Calculated properties

Q: What does r2SCAN-D4/SMD//B3LYP-D4 with no outer waters give for the aqueous conversion of [Sc(C2H4NO2)2(H2O)3]⁺ (capped octahedral, singlet, ligand bound by 2 amine N and 2 carboxyl O) to [Sc(C2H4NO2)(C2H5NO2)(OH)(H2O)2]⁺ (pentagonal bipyramidal, singlet, ligand bound by 1 amine N and 3 carboxyl O, protonated at amine N) (balanced by liquid water; ligand, in any protonation state: glycinate) (remark: not checked against measurements)?
A: The Gibbs energy change under standard-state conditions at 25 °C is -5.3 kJ/mol.

Task: estimate the r2SCAN + T-matrix result for a C-for-Be substitution in wurtzite beryllium oxide (P63mc) (charge state +2) (remark: not checked against measurements; the defect's scattering is probably a little low; a charged defect's resonance can depend on the cell's size).
Answer: lowest phonon scattering resonance frequency (sharp or broad) from phase-shift analysis 13 THz